First-principles data

The band of the bend of CH bonded to two C and Hf (mixed with the C-C stretch of CH bonded to two C and Hf; the highest in wavenumber of 7 such; 2 modes per cell) at the reacting site after the step O-H* + Hf(MeCp)2Me(OMe) → O-Hf(MeCp)Me(OMe)* + MeCpH on α-cristobalite SiO<sub>2</sub>(101) with a single-silanol density of 4.9 nm⁻² (1.6 nm² cell) was studied in r2SCAN+rVV10 (remark: not checked against measurements; the product may have lower forms), where its IR intensity per cell with the field normal to the surface equals 1.0 km/mol.

Within DFT-PBEsol, the band of the antisymmetric N-H stretch of weakly hydrogen-bonded NH2 bonded to Si (7 modes per cell) at the reacting site before the step N-H* + HfI4 → N-HfI3* + HI on NH<sub>2</sub>/NH-terminated β-Si<sub>3</sub>N<sub>4</sub>(0001) (6.0 NH<sub>2</sub> nm⁻², 6.0 NH nm⁻²) (1.5 nm² cell) (remark: not checked against measurements; rough, from few k-points) is found to have an in-plane infrared intensity I<sub>x</sub> + I<sub>y</sub> per cell of 250 km/mol.